Computed values

A neutral Ru vacancy defect (site 7 of 7) in MoRu7Co2 (Cm) (30-atom host supercell) was studied in r2SCAN, where its mean outward shift of the defect site's first shell of neighbours equals -0.025 Å and its largest shift of a host atom equals 0.109 Å. A neutral Co-on-Hf antisite in HfMnIr2Co2Al2 (P-4m2) (32-atom host supercell) was studied in r2SCAN, where its mean outward shift of the defect site's first shell of neighbours equals -0.061 Å and its largest shift of a host atom equals 0.125 Å. Within r2SCAN, a neutral Sc vacancy defect in LaScNi2Ga2 (P-3m1) (24-atom host supercell) is found to have a mean outward shift of the defect site's first shell of neighbours of -0.054 Å and a largest shift of a host atom of 0.274 Å. Within r2SCAN, a neutral C vacancy defect in TaNbInC (P-6m2) (32-atom host supercell) is found to have a mean outward shift of the defect site's first shell of neighbours of -0.047 Å and a largest shift of a host atom of 0.062 Å. A neutral Pt-on-Ni antisite (site 2 of 2) in CoPtNi6 (P-6m2) (24-atom cell) was studied in r2SCAN, where its mean outward shift of the defect site's first shell of neighbours equals 0.046 Å and its largest shift of a host atom equals 0.073 Å. A neutral Se vacancy (site 6 of 6) in Pb5Sn2Se6Te (P1) (28-atom cell) was studied in PBEsol, where its mean outward shift of the defect site's first shell of neighbours equals -0.093 Å and its largest shift of a host atom equals 0.205 Å. A neutral Pt vacancy in La2Ir2Pt2P3 (I-4m2) (36-atom cell) was studied in r2SCAN, where its mean outward shift of the defect site's first shell of neighbours equals -0.007 Å and its largest shift of a host atom equals 0.061 Å. A neutral Fe-on-Zn antisite in La2FeZnO6 (R-3) (40-atom cell) was studied in r2SCAN, where its mean outward shift of the defect site's first shell of neighbours equals -0.144 Å and its largest shift of a host atom equals 0.148 Å. Within r2SCAN, a neutral Y vacancy defect in Y2Pt3PdGa4 (P-4m2) (30-atom host supercell) is found to have a mean outward shift of the defect site's first shell of neighbours of -0.008 Å and a largest shift of a host atom of 0.079 Å. Within r2SCAN, a neutral Ir-on-Cu antisite in Ir2NiCu2Al3 (Cmm2) (32-atom host supercell) is found to have a mean outward shift of the defect site's first shell of neighbours of 0.023 Å and a largest shift of a host atom of 0.148 Å. Within r2SCAN, a neutral Al-on-In antisite (site 2 of 5) in ordered In0.625Al0.375P0.875Sb0.125 (Pm) (32-atom host supercell) is found to have a mean outward shift of the defect site's first shell of neighbours of -0.133 Å and a largest shift of a host atom of 0.152 Å. A neutral Sc-on-Au antisite in YScAuAg (F-43m) (32-atom host supercell) was studied in r2SCAN, where its mean outward shift of the defect site's first shell of neighbours equals 0.122 Å and its largest shift of a host atom equals 0.209 Å. Within r2SCAN, a neutral K-on-Rb antisite in Rb2KAg3Sb2 (R-3m) (32-atom host supercell) is found to have a mean outward shift of the defect site's first shell of neighbours of -0.030 Å and a largest shift of a host atom of 0.139 Å. A neutral Zr vacancy defect (site 2 of 3) in Zr6CrN7 (R-3m) (42-atom host supercell) was studied in r2SCAN, where its mean outward shift of the defect site's first shell of neighbours equals 0.079 Å and its largest shift of a host atom equals 0.086 Å. Within r2SCAN, a neutral Si vacancy defect (site 11 of 12) in Si6C (R3m) (42-atom host supercell) is found to have a mean outward shift of the defect site's first shell of neighbours of -0.421 Å and a largest shift of a host atom of 0.743 Å. A neutral Ge vacancy defect (site 4 of 8) in ordered GeS0.375Se0.5Te0.125 (Pm) (32-atom host supercell) was studied in r²SCAN+rVV10, where its mean outward shift of the defect site's first shell of neighbours equals 0.130 Å and its largest shift of a host atom equals 0.586 Å. Within r2SCAN, a neutral Pb vacancy in K2PbHfSe4 (P2/m) (32-atom cell) is found to have a mean outward shift of the defect site's first shell of neighbours of 0.011 Å and a largest shift of a host atom of 0.157 Å. Within r2SCAN, a neutral Pd vacancy defect (site 4 of 5) in WMnPd14 (P4/mmm) (32-atom host supercell) is found to have a mean outward shift of the defect site's first shell of neighbours of -0.060 Å and a largest shift of a host atom of 0.091 Å. Within HSE06, a neutral Se-on-Pb antisite (site 2 of 2) in Pb6SSe3Te2 (C2/m) (36-atom host supercell) is found to have a mean outward shift of the defect site's first shell of neighbours of 0.047 Å and a largest shift of a host atom of 0.426 Å. Within r2SCAN, a neutral P vacancy defect (6-fold site) in MnCo6P4 (P-6m2) (33-atom host supercell) is found to have a mean outward shift of the defect site's first shell of neighbours of 0.020 Å and a largest shift of a host atom of 0.392 Å. A neutral Sn vacancy defect in SnGe5 (Pmm2) (24-atom host supercell) was studied in r2SCAN, where its mean outward shift of the defect site's first shell of neighbours equals -0.416 Å and its largest shift of a host atom equals 0.583 Å. Within r2SCAN, a neutral Rh vacancy defect in Zr3MoRh2 (P4/mmm) (24-atom host supercell) is found to have a mean outward shift of the defect site's first shell of neighbours of -0.018 Å and a largest shift of a host atom of 0.077 Å. Within HSE06, a neutral As vacancy in AgNi2AsO6 (R3) (40-atom cell) (remark: doubtful) is found to have a mean outward shift of the defect site's first shell of neighbours of 0.269 Å and a largest shift of a host atom of 0.402 Å. A neutral Fr vacancy defect in Fr2RbGaF6 (Fm-3m) (30-atom host supercell) was studied in r2SCAN, where its mean outward shift of the defect site's first shell of neighbours equals 0.078 Å and its largest shift of a host atom equals 0.138 Å. Within r2SCAN, a neutral Al vacancy defect (next to 5 Al, 1 Nb, 4 Ni and 4 Ru) in Nb2Ru3Ni3Al4 (P1) (36-atom host supercell) (remark: doubtful: a label or description may not fit the structure that was computed) is found to have a mean outward shift of the defect site's first shell of neighbours of 0.003 Å. Within r2SCAN, a neutral Cd-on-Te antisite (next to 1 Cd and 3 Zn) in ordered Cd0.5Zn0.5Se0.75Te0.25 (Pm) (32-atom host supercell) is found to have a mean outward shift of the defect site's first shell of neighbours of 0.023 Å and a largest shift of a host atom of 0.812 Å. Within r2SCAN, a neutral Mg vacancy in MgY3C (Pm-3m) (40-atom cell) is found to have a mean outward shift of the defect site's first shell of neighbours of 0.054 Å and a largest shift of a host atom of 0.054 Å. A neutral Se vacancy (site 3 of 7) in Hf4SSe7 (Pm) (24-atom cell) was studied in r²SCAN+D3(BJ), where its mean outward shift of the defect site's first shell of neighbours equals 0.076 Å and its largest shift of a host atom equals 0.089 Å. Within r²SCAN+rVV10, a neutral W vacancy (next to 3 S and 3 Te) in W2STe3 (Pmn21) (24-atom cell) is found to have a mean outward shift of the defect site's first shell of neighbours of 0.073 Å and a largest shift of a host atom of 0.444 Å. A neutral Pt-on-La antisite in La2Pt4AuSn3 (P-4m2) (30-atom host supercell) was studied in PBEsol, where its mean outward shift of the defect site's first shell of neighbours equals -0.009 Å and its largest shift of a host atom equals 0.262 Å. A neutral Sc vacancy (13-fold site) in Sc3Se (P1) (32-atom cell) was studied in r2SCAN, where its mean outward shift of the defect site's first shell of neighbours equals 0.004 Å and its largest shift of a host atom equals 0.159 Å. Within r2SCAN, a neutral Al-on-P antisite (next to 4 In) in ordered In0.8Al0.2P0.6As0.4 (Imm2) (30-atom host supercell) is found to have a mean outward shift of the defect site's first shell of neighbours of 0.069 Å and a largest shift of a host atom of 0.145 Å.